Simulation summary

With hybrid DFT (HSE06), we obtain for the O site occupied by N in a stack of amorphous SiO2 between two TaN(001) contacts with an extra 4.0 O per nm² (interface #1, 9.5 Å from the electrode's outermost atomic layer, in amorphous SiO2, CN = 2 (Si), 8.0×10¹³/cm²) (remark: one site in one model; a level is partly filled, so the charge isn't a whole one) an electron transfer to the electrode from the defect (QTAIM/Bader), number of electrons of -0.38 and a nitrogen Bader charge of -2.25 e.
Calculations on Al on Si's site in a stack of amorphous HfO2 and amorphous SiO2 between TiN(001) electrodes with 1.7 more O per nm² (2.9 Å from the electrode's outer plane at interface 2 (with the amorphous SiO2), at a site bonded to 4 O, 8.6×10¹³ per cm²) with DFT (r2SCAN) (remark: one site in one model) yield an electron transfer to the electrode from the defect (QTAIM/Bader), number of electrons of -0.39, a shortest bond distance from the Al atom, to a neighboring O of 1.720 Å and an aluminum Bader charge of 2.59 e.
With DFT (PBEsol), we obtain for Ti substituting for Hf in amorphous HfO2 sandwiched between Ru(0001) electrodes (N = 10.5×10¹³ cm⁻², 2.8 Å from the electrode's outermost plane at interface 1, site with 5 O and 3 Ru bonds) (remark: one site in one model) an electron transfer to the electrode from the defect (QTAIM/Bader), number of electrons of -0.08 and a titanium Bader charge of 1.96 e.
Calculations on Y on Hf's site in a stack of monoclinic HfO2(010) between TiN(001) electrodes with 7.5 more O per nm² (3.1 Å from the electrode's outer plane at interface 1, in the monoclinic HfO2, at a site bonded to 7 O, 9.4×10¹³ per cm²) with LAK (remark: one site in one model) yield an electron transfer to the electrode from the defect (QTAIM/Bader), number of electrons of -0.32 and an yttrium Bader charge of 2.25 e.